TiNiPt2AlGa in Pmm2, Pmm2 order with 100% unlike pairs | DFT (r2SCAN) | density of states within about 0.4 eV of the Fermi level 0.619 states/eV per atom | energy relative to the Pmm2 order with 0% unlike pairs -6.496 meV/atom
Te in R-3, at 2 GPa | hybrid DFT (HSE06) | lattice constant a 12.15 Å | lattice constant c 4.583 Å | density 6.510 g/cm³ | mean distance to the nearest neighbour 2.807 Å | shortest distance from Te to its first shell of neighbours 2.807 Å | longest distance from Te to its first shell of neighbours 3.416 Å [lab value: Te (hexagonal-rhombohedral, P3121) at ambient pressure: density = 6.24 g/cm³ (293 K)]